Simulation summary

* gas-phase dissociative electron attachment e⁻ + GeH3Et → GeH2Et + H⁻: B2GP-PLYP-D3(BJ)//ωB97X-D3(BJ) (remark: not checked against measurements) thermochemical threshold energy at 0 K 3.02 eV
* gas-phase dissociative ionization e⁻ + Rh(acac)(CO) → Rh(acac)⁺ + CO + 2 e⁻, acac: acetylacetonato: B2GP-PLYP-D3(BJ)//ωB97X-D3(BJ) (remark: not checked against measurements) thermochemical threshold energy at 0 K 9.40 eV
* the gas-phase ion-pair formation e⁻ + ZrF(OH)2 → Zr(OH)2⁺ + F⁻ + e⁻: PBE0-D3(BJ)//ωB97X-D3(BJ) (remark: not checked against measurements) thermochemical threshold energy at 0 K 9.71 eV
* electron-induced heterolysis of gas-phase Rh(NH3) into the Rh anion and the NH3 cation: B2GP-PLYP-D3(BJ)//ωB97X-D3(BJ) (remark: not checked against measurements; an atom's spin-orbit lowering may be too small) thermochemical threshold energy at 0 K 9.96 eV
* MoBr2(CO)⁻ + CO⁺ ion-pair channel of gas-phase MoBr2(CO)2 under electron impact: ωB97M-V//ωB97X-D3(BJ) (remark: not checked against measurements) thermochemical threshold energy at 0 K 13.28 eV
* the gas-phase dissociative electron attachment e⁻ + TaH2Cl3 → TaHCl3⁻ + H: B2GP-PLYP-D3(BJ)//ωB97X-D3(BJ) (remark: not checked against measurements) thermochemical threshold energy at 0 K 0.97 eV
* gas-phase electron-impact dissociative ionization SnH2(PH3) + e⁻ → PH3⁺ + SnH2 + 2e⁻: B2GP-PLYP-D3(BJ)//ωB97X-D3(BJ) (remark: not checked against measurements) thermochemical threshold energy at 0 K 10.36 eV
* electron-impact fragmentation of GeF2(OH) gas into the cation GeF(OH)⁺ and the atomic anion F⁻: ωB97M-V//ωB97X-D3(BJ) (remark: not checked against measurements) thermochemical threshold energy at 0 K 10.12 eV
* gas-phase dissociative ionization e⁻ + AlBr3(NCMe) → AlBr2(NCMe) + Br⁺ + 2 e⁻, NCMe: acetonitrile: CCSD(T)//ωB97X-D3(BJ) (remark: not checked against measurements) thermochemical threshold energy at 0 K 16.21 eV
* gas-phase dissociative ionization e⁻ + PEt3 → PEt2 + C2H5⁺ + 2 e⁻: B2GP-PLYP-D3(BJ)//ωB97X-D3(BJ) (remark: not checked against measurements) thermochemical threshold energy at 0 K 11.01 eV
* gas-phase dissociative electron attachment e⁻ + Me2NNH2 → NMe2 + NH2⁻, parent molecule: 1,1-dimethylhydrazine: PBE0-D3(BJ)//ωB97X-D3(BJ) (remark: not checked against measurements) thermochemical threshold energy at 0 K 1.94 eV
* CO⁺ + O + 2e⁻ channel in electron ionization of gaseous CO2: B2GP-PLYP-D3(BJ)//ωB97X-D3(BJ) (remark: not checked against measurements) thermochemical threshold energy at 0 K 19.51 eV
* electron-impact fragmentation of PHF gas into the cation PH⁺ and the atomic anion F⁻: r2SCAN-D4//ωB97X-D3(BJ) (remark: not checked against measurements) thermochemical threshold energy at 0 K 11.78 eV
* gas-phase ion-pair formation e⁻ + AlMe(NH2) → Al(NH2)⁺ + CH3⁻ + e⁻: r2SCAN-D4//ωB97X-D3(BJ) (remark: not checked against measurements) thermochemical threshold energy at 0 K 10.11 eV
* gas-phase dissociative electron attachment e⁻ + GeCl3(dmae) → GeCl3 + dmae⁻, dmae: 2-dimethylaminoethoxo: r2SCAN-D4//ωB97X-D3(BJ) (remark: not checked against measurements) thermochemical threshold energy at 0 K 1.82 eV
* gas-phase ion-pair formation e⁻ + InBr3(PMe3) → InBr2(PMe3)⁺ + Br⁻ + e⁻: ωB97M-V//ωB97X-D3(BJ) (remark: not checked against measurements) thermochemical threshold energy at 0 K 6.45 eV
* gas-phase dissociative ionization e⁻ + SnH3(OiPr) → SnH3⁺ + OiPr + 2 e⁻: PBE0-D3(BJ)//ωB97X-D3(BJ) (remark: not checked against measurements) thermochemical threshold energy at 0 K 10.78 eV
* gas-phase ion-pair formation e⁻ + SiMe(OH) → SiMe⁺ + OH⁻ + e⁻: r2SCAN-D4//ωB97X-D3(BJ) (remark: not checked against measurements) thermochemical threshold energy at 0 K 10.64 eV
* SiBr2⁻ formation by electron attachment to gas-phase SiClBr2 with loss of a neutral chlorine atom: B2GP-PLYP-D3(BJ)//ωB97X-D3(BJ) (remark: not checked against measurements) thermochemical threshold energy at 0 K 1.43 eV
* the gas-phase dissociative electron attachment e⁻ + AcOMe → CH3OC(O)CH2 + H⁻, parent molecule: methyl acetate: r2SCAN-D4//ωB97X-D3(BJ) (remark: not checked against measurements) thermochemical threshold energy at 0 K 3.27 eV
* the gas-phase ion-pair formation e⁻ + SiCl3(OSiMe3) → SiCl3⁻ + OSiMe3⁺ (rearranged) + e⁻: PBE0-D3(BJ)//ωB97X-D3(BJ) (remark: not checked against measurements) thermochemical threshold energy at 0 K 8.86 eV
* electron-impact fragmentation of TiCl3(OH) gas into the cation TiCl2(OH)⁺ and the atomic anion Cl⁻: r2SCAN-D4//ωB97X-D3(BJ) (remark: not checked against measurements) thermochemical threshold energy at 0 K 8.87 eV
* gas-phase electron-impact dissociative ionization Bi(SiH3)2 + e⁻ → SiH3⁺ + Bi(SiH3) + 2e⁻: r2SCAN-D4//ωB97X-D3(BJ) (remark: not checked against measurements) thermochemical threshold energy at 0 K 10.20 eV
* gas-phase dissociative ionization e⁻ + Hf(OiPr)2 → Hf(OiPr) + OiPr⁺ (rearranged) + 2 e⁻: B2GP-PLYP-D3(BJ)//ωB97X-D3(BJ) (remark: not checked against measurements) thermochemical threshold energy at 0 K 11.00 eV
* ZrF3(AsH3)⁻ formation by electron attachment to gas-phase ZrF4(AsH3) with loss of a neutral fluorine atom: r2SCAN-D4//ωB97X-D3(BJ) (remark: not checked against measurements) thermochemical threshold energy at 0 K 5.99 eV
* gas-phase dissociative electron attachment e⁻ + SnMe3F → SnMe2F⁻ + CH3: B2GP-PLYP-D3(BJ)//ωB97X-D3(BJ) (remark: not checked against measurements) thermochemical threshold energy at 0 K 0.79 eV
* gas-phase dissociative ionization e⁻ + Rh(PMe3) → Rh + PMe3⁺ + 2 e⁻: ωB97M-V//ωB97X-D3(BJ) (remark: not checked against measurements; a ground state's spin is unsure; an atom's spin-orbit lowering may be too small) thermochemical threshold energy at 0 K 10.01 eV
* the gas-phase dissociative ionization e⁻ + WOCl4(C2H4) → WOCl4 + C2H4⁺ + 2 e⁻: B2GP-PLYP-D3(BJ)//ωB97X-D3(BJ) (remark: not checked against measurements) thermochemical threshold energy at 0 K 10.61 eV
* gas-phase dissociative ionization e⁻ + BH(NMe2)2 → B(NMe2)2⁺ + H + 2 e⁻: ωB97M-V//ωB97X-D3(BJ) (remark: not checked against measurements) thermochemical threshold energy at 0 K 9.38 eV
* gas-phase electron-impact dissociative ionization e + In(CF3)2 → In(CF3)⁺ + CF3 + 2e: r2SCAN-D4//ωB97X-D3(BJ) (remark: not checked against measurements) thermochemical threshold energy at 0 K 8.81 eV
* gas-phase dissociative electron attachment e⁻ + ZnEt2 → ZnEt⁻ + C2H5: B2GP-PLYP-D3(BJ)//ωB97X-D3(BJ) (remark: not checked against measurements) thermochemical threshold energy at 0 K 2.00 eV
* the gas-phase dissociative ionization e⁻ + SnH3(vinyl) → SnH3⁺ + C2H3 + 2 e⁻: B2GP-PLYP-D3(BJ)//ωB97X-D3(BJ) (remark: not checked against measurements) thermochemical threshold energy at 0 K 10.81 eV